Calculated properties

With LAK, we obtain for ordered PbSe0.8Te0.2 (space group C2/m) (remark: doubtful: it includes the strain energy of another functional's geometry) a ΔE_f of -0.6 eV atom⁻¹.
Calculations on Ga4AlAs3N2 (space group C2) with rev-vdW-DF2 (remark: doubtful: it includes the strain energy of another functional's geometry) yield a ΔE_f of -0.4 eV atom⁻¹.
Calculations on BaSrMgTeO6 (space group Cm) with r²SCAN (remark: doubtful) yield a ΔE_f of -2.5 eV atom⁻¹.
With PET-OMat-S (machine-learned potential), we obtain for SrCu2Si2 (space group I4/mmm) a ΔE_f of -0.4 eV atom⁻¹.